According to r²SCAN, CaBiBO4 [C2/m, monoclinic] has a hole mass (harmonic mean over directions) of 1.185 m_e.

At the OFR2 level, Al6NP4As [P3m1, trigonal] shows a hole mass (harmonic mean over directions) of 0.366 m_e.

At the GGA-PBEsol level, NaAgCl2 [P-4m2, tetragonal] (remark: doubtful) shows a hole mass (harmonic mean over directions) of 1.909 m_e, a longitudinal speed of sound in a polycrystal of 2.864 km/s and a transverse speed of sound in a polycrystal of 0.946 km/s.

According to r2SCAN+D3(BJ)-ATM, MgHg2Zn3Se6 [P3m1] has a hole mass (harmonic mean over directions) of 0.293 m_e.

According to rSCAN, ZrSi3Ge4 [R3m] (remark: doubtful: the gap is so narrow that the bands may be inverted) has a hole mass (harmonic mean over directions) of 0.244 m_e.

At the r2SCAN+D3(BJ)-ATM level, Hg2Zn2Se3S [C2, monoclinic] shows a hole mass (harmonic mean over directions) of 0.158 m_e and an energy of mixing from HgZnS2 and HgZnSe2 in the I-42d structure of 2.956 meV/atom.

At the r²SCAN level, Li2Au2TiS4 [I-42m, tetragonal] shows a hole mass (harmonic mean over directions) of 0.583 m_e and a highest zone-centre vibration of the computed cell of 409.9 cm⁻¹.

According to r2SCAN+D3(BJ), LuAuSTe [R-3m, rhombohedral] (remark: doubtful: the gap is so narrow that the bands may be inverted) has a hole mass (harmonic mean over directions) of 0.064 m_e.

At the r2SCAN+rVV10 level, BaCdO2 [P3121, trigonal] (remark: doubtful) shows a hole mass (harmonic mean over directions) of 3.943 m_e.

At the GGA-PBEsol level, RbRhS2 [P-3m1, trigonal] shows a hole mass (harmonic mean over directions) of 1.212 m_e, a shear modulus (Hill average) of 37.16 GPa, a Young's modulus (Hill average) of 95.06 GPa, an elastic constant C11 of 135.6 GPa and an elastic constant C12 of 51.05 GPa.

At the r2SCAN+rVV10 level, Li2TlAsS4 [I-42m, tetragonal] (remark: doubtful) shows a hole mass (harmonic mean over directions) of 0.723 m_e.

At the GGA-PBEsol level, Mg2CdZnTeSe3 [Pmm2, orthorhombic] (remark: doubtful) shows a hole mass (harmonic mean over directions) of 0.324 m_e.